Computed values

Hf6AgSb2 (P-62m) by SevenNet-l3i5 (machine-learned potential) => GH 26.17 GPa, E_Hill 73.02 GPa, elastic stiffness constant C11 145.9 GPa, elastic stiffness constant C12 108.2 GPa, elastic stiffness constant C13 105.9 GPa, elastic stiffness constant C33 121.6 GPa